Within HSE06 on r2SCAN geometries, an O atom (bonded to 2 Ga and 1 Zn; 3.89 Å from the defect) at interstitial H (charge -1; as a hydroxyl; nearest metals Zn at 2.3 Å, Zn at 2.6 Å, In at 2.9 Å, In at 3.0 Å and In at 3.3 Å) in a-InGaZnO₄ at a low density of 5.24 g/cm³ (remark: such values missed their lab check; a learned potential made the glass; metals trap two of the electrons, and in HSE06 such forms are almost never as stable as charge +1) is found to have an electric quadrupole coupling constant C_Q of the O-17 nucleus of 4.53 MHz.